Computed values

Within r2SCAN on r2SCAN+rVV10 geometries, a surface N atom (bonded to 2 Si, and to C of the adsorbate; 0.3 Å below the adsorbate-free surface's top heavy atom; one of 3 alike) beside intact adsorbed pyridine on bare β-Si3N4(0001) (coverage 0.67 per nm²) (remark: the surface is metastable, as it has a lower form) is found to have a Q_Bader of N (ground state) of -1.88 e, an atoms-in-molecules (AIM) charge on N with the core vacancy present and its charge counted of -1.50 e and a peak-to-peak variation of the initial-state nitrogen 1s shift among like atoms of 0.16 eV.